Formula, Space group, System, Theory, Remark, Result
SrRuO3, Cmcm, -, PBEsol, -, DOS near EF (about ±0.4 eV) 0.615 states/eV per atom
CsCl-type CoSi, Pm-3m, "Pt substituting for Co, 12.5% Pt", PBEsol, -, DOS near EF (about ±0.4 eV) 0.760 states/eV per atom; near-EF spin polarization -27.42 %; cell spin magnetic moment 2.514 Bohr magnetons; largest local magnetic moment (spin contribution) 0.404 Bohr magnetons
trigonal Ga4AsSb3, P3m1, "neutral arsenic on the gallium site (site 4 of 4), 32-atom cell", PBE, -, DOS near EF (about ±0.4 eV) 0.097 states/eV per atom
rhombohedral Ti2AlGaO6, R3, -, PBEsol, -, DOS near EF (about ±0.4 eV) 0.499 states/eV per atom; near-EF spin polarization 95.29 %; largest local magnetic moment (spin contribution) 0.672 Bohr magnetons; excess enthalpy over a mechanical mixture of R3c TiAlO3 and R3c TiGaO3 3.180 meV per atom
rhombohedral CdSnSbBi, R3m, "aluminum at the cadmium position, 14.3% Al", PBEsol, -, DOS near EF (about ±0.4 eV) 0.188 states/eV per atom
cubic ThNi2, Fd-3m, "neutral boron interstitial, 24-atom cell", r2SCAN, -, DOS near EF (about ±0.4 eV) 0.888 states/eV per atom
tetragonal Ni3Si, P4/mmm, under +2% of biaxial strain in the (001) plane, PBEsol, -, DOS near EF (about ±0.4 eV) 0.524 states/eV per atom
cubic Nb3Sb, Pm-3n, "arsenic at the antimony position, 1 in 8", PBEsol, -, DOS near EF (about ±0.4 eV) 0.710 states/eV per atom
TiNbC, P3m1, -, optB86b-vdW, -, DOS near EF (about ±0.4 eV) 0.780 states/eV per atom
orthorhombic W3VS8, Pmm2, -, PBE+D3(BJ), -, DOS near EF (about ±0.4 eV) 0.234 states/eV per atom
trigonal Pt2Ga3, P-3m1, "neutral gallium vacancy (6-fold site), 30-atom cell", PBEsol, -, DOS near EF (about ±0.4 eV) 0.253 states/eV per atom
cubic Co3Fe, Pm-3m, -, PBE, -, DOS near EF (about ±0.4 eV) 1.113 states/eV per atom; near-EF spin polarization -53.58 %; shear modulus (VRH average) 86.23 GPa; Hill-averaged Young's modulus 226.4 GPa; elastic constant C11 264.3 GPa; elastic constant C12 170.2 GPa
cubic Ta5AuS, F-43m, -, rev-vdW-DF2, -, DOS near EF (about ±0.4 eV) 0.574 states/eV per atom
beta-MoB2, R-3m, "C substituting for B (site 1 of 2), 1 in 16", PBEsol, -, DOS near EF (about ±0.4 eV) 0.287 states/eV per atom
orthorhombic PtSi, Pnma, "Zn substituting for Pt, 1 in 16", r2SCAN, -, DOS near EF (about ±0.4 eV) 0.253 states/eV per atom
Ga3N2P, P63mc, "C substituting for N (site 1 of 2), 25% C", WC, -, DOS near EF (about ±0.4 eV) 0.125 states/eV per atom
monoclinic ZrTiWSi6, P2, -, PBEsol, -, DOS near EF (about ±0.4 eV) 0.286 states/eV per atom
rhombohedral AgInTe2, R3m, "neutral indium vacancy, 28-atom cell", PBE, -, DOS near EF (about ±0.4 eV) 0.353 states/eV per atom
Rh5Ga2As, Pbam, "neutral Rh vacancy (next to 2 As, 4 Ga and 8 Rh), 32-atom cell", PBE, -, DOS near EF (about ±0.4 eV) 0.529 states/eV per atom
orthorhombic CrGe2S3, Immm, -, PBEsol, -, DOS near EF (about ±0.4 eV) 0.276 states/eV per atom; near-EF spin polarization 90.38 %; largest local magnetic moment (spin contribution) 3.503 Bohr magnetons
ThMnSe3, Cmcm, "P substituting for Se (5-fold site), 8.33% P", PBEsol, not the ground state, DOS near EF (about ±0.4 eV) 0.396 states/eV per atom; near-EF spin polarization 24.13 %; cell spin magnetic moment 17.16 Bohr magnetons; largest local magnetic moment (spin contribution) 3.845 Bohr magnetons
cubic PdSe2, Pa-3, "bismuth at the selenium position, 1 in 16", rVV10, -, DOS near EF (about ±0.4 eV) 0.565 states/eV per atom
trigonal IrSn, P-3m1, "neutral iridium vacancy, 36-atom cell", PBE, -, DOS near EF (about ±0.4 eV) 0.474 states/eV per atom
WMo2, P-3m1, -, r2SCAN, -, DOS near EF (about ±0.4 eV) 0.531 states/eV per atom